wurtzite GaN with Dy on 8.33% of the cation sites, stress-free, one quasi-random Ga44Dy4N48 cell by hybrid DFT (HSE06) (remark: not checked against measurements) -> k_t² 3.2 %
wurtzite-type GaN with calcium substituted on 8.33% and zirconium on 8.33% of the cation sites, fully relaxed, single Ga$_{40}$Ca$_4$Zr$_4$N$_{48}$ SQS by r2SCAN+rVV10 (remark: not checked against measurements) -> k_t² 3.8 %
wurtzite-structure Ga$_{0.75}$Sc$_{0.25}$N with 33.3% of its cation sites occupied by Al, fully relaxed, single Ga$_{20}$Al$_{16}$Sc$_{12}$N$_{48}$ SQS by r2SCAN+rVV10 (remark: not checked against measurements) -> k_t² 10.5 %
wurtzite-type GaN with lithium substituted on 12.5% and zirconium on 25% of the cation sites, fully relaxed, single Ga$_{30}$Zr$_{12}$Li$_6$N$_{48}$ SQS by DFT-LDA (remark: not checked against measurements) -> k_t² 20.3 %
wurtzite-type GaN with zinc substituted on 8.33% and silicon on 8.33% of the cation sites, (0001) thin film under +2% biaxial strain, one quasirandom Ga$_{40}$Zn$_4$Si$_4$N$_{48}$ supercell by DFT (PBEsol) (remark: not checked against measurements) -> k_t² 2.6 %
wurtzite GaN with Lu on 16.7% of the cation sites, (0001) film at -1% biaxial strain, one quasi-random Ga40Lu8N48 cell by DFT (r2SCAN) (remark: not checked against measurements) -> k_t² 2.8 %
wurtzite-structure AlN with 8.33% of its cation sites occupied by Y, (0001) thin film under +3% biaxial strain, one quasirandom Al$_{44}$Y$_4$N$_{48}$ supercell by r2SCAN+rVV10 (remark: this method missed its lab check) -> k_t² 17.6 %
wurtzite-structure GaN with 8.33% of its cation sites occupied by In, (0001) thin film under +3% biaxial strain, one quasirandom Ga$_{44}$In$_4$N$_{48}$ supercell by DFT-LDA (remark: not checked against measurements) -> k_t² 4.3 %
wurtzite-type GaN with zinc substituted on 25% and hafnium on 25% of the cation sites, fully relaxed, single Ga$_{24}$Zn$_{12}$Hf$_{12}$N$_{48}$ SQS by DFT-LDA (remark: not checked against measurements) -> k_t² 20.1 %
Si-substituted wurtzite GaN (cation-site fraction 18.8%) with compensating cation vacancies (cation-site fraction 6.25%), fully relaxed, single Ga$_{36}$Si$_9$N$_{48}$ SQS by DFT (r2SCAN) (remark: not checked against measurements) -> k_t² 1.6 %
wurtzite-type AlN with calcium substituted on 8.33% and silicon on 8.33% of the cation sites, (0001) thin film under 0% biaxial strain, one quasirandom Al$_{40}$Ca$_4$Si$_4$N$_{48}$ supercell by DFT (r2SCAN) (remark: the same calculation in r2SCAN+rVV10 missed its lab check) -> k_t² 6.8 %
wurtzite-type GaN with strontium substituted on 25% and hafnium on 25% of the cation sites, fully relaxed, single Ga$_{24}$Sr$_{12}$Hf$_{12}$N$_{48}$ SQS by r2SCAN+rVV10 (remark: not checked against measurements) -> k_t² 13.2 %
wurtzite-structure AlN with 33.3% of its cation sites occupied by Lu, (0001) thin film under -3% biaxial strain, one quasirandom Al$_{32}$Lu$_{16}$N$_{48}$ supercell by r2SCAN+rVV10 (remark: this method missed its lab check) -> k_t² 5.8 %
wurtzite-type AlN with calcium substituted on 8.33% and zirconium on 8.33% of the cation sites, (0001) thin film under +2% biaxial strain, one quasirandom Al$_{40}$Ca$_4$Zr$_4$N$_{48}$ supercell by r2SCAN+rVV10 (remark: this method missed its lab check) -> k_t² 16.1 %
wurtzite-type Al$_{0.67}$Sc$_{0.33}$N with zinc substituted on 8.33% and silicon on 8.33% of the cation sites, fully relaxed, single Al$_{24}$Sc$_{16}$Si$_4$Zn$_4$N$_{48}$ SQS by r2SCAN+rVV10 (remark: this method missed its lab check) -> k_t² 19.9 %
wurtzite-structure ZnO with an overall cation-site Mg fraction of 25% and the dopants filling adjacent cation layers along c in turn, no external stress, supercell composition Zn$_{36}$Mg$_{12}$O$_{48}$ by r2SCAN+rVV10 (remark: not checked against measurements) -> k_t² 12.0 %
wurtzite AlN with Ca on 16.7% of the cation sites and V on 8.33% of the cation sites, stress-free, one quasi-random Al36Ca8V4N48 cell by DFT-LDA (remark: the same calculation in r2SCAN+rVV10 missed its lab check) -> k_t² 9.7 %
wurtzite AlN with Ca on 12.5% of the cation sites and Ge on 12.5% of the cation sites, stress-free, one quasi-random Al36Ca6Ge6N48 cell by hybrid DFT (HSE06) (remark: the same calculation in r2SCAN+rVV10 missed its lab check) -> k_t² 6.2 %
wurtzite Al0.67Sc0.33N with Ga on 8.33% of the cation sites, stress-free, one quasi-random Al28Sc16Ga4N48 cell by DFT-LDA (remark: the same calculation in r2SCAN+rVV10 missed its lab check) -> k_t² 24.4 %
wurtzite-structure AlN with 8.33% of its cation sites occupied by Sc, (0001) thin film under +2% biaxial strain, one quasirandom Al$_{44}$Sc$_4$N$_{48}$ supercell by DFT (r2SCAN) (remark: the same calculation in r2SCAN+rVV10 missed its lab check) -> k_t² 15.3 %
wurtzite-type AlN with gallium substituted on 16.7% and lutetium on 16.7% of the cation sites, fully relaxed, single Al$_{32}$Ga$_8$Lu$_8$N$_{48}$ SQS by DFT (r2SCAN) (remark: the same calculation in r2SCAN+rVV10 missed its lab check) -> k_t² 8.6 %
wurtzite-type AlN with zinc substituted on 8.33% and silicon on 8.33% of the cation sites, (0001) thin film under +3% biaxial strain, one quasirandom Al$_{40}$Zn$_4$Si$_4$N$_{48}$ supercell by r2SCAN+rVV10 (remark: this method missed its lab check) -> k_t² 13.4 %
wurtzite-type GaN with magnesium substituted on 8.33% and silicon on 8.33% of the cation sites, (0001) thin film under -2% biaxial strain, one quasirandom Ga$_{40}$Mg$_4$Si$_4$N$_{48}$ supercell by DFT (PBEsol) (remark: not checked against measurements) -> k_t² 0.8 %
wurtzite-structure Al$_{0.83}$Sc$_{0.17}$N with 8.33% of its cation sites occupied by Lu, fully relaxed, single Al$_{36}$Sc$_8$Lu$_4$N$_{48}$ SQS by r2SCAN+rVV10 (remark: this method missed its lab check) -> k_t² 15.3 %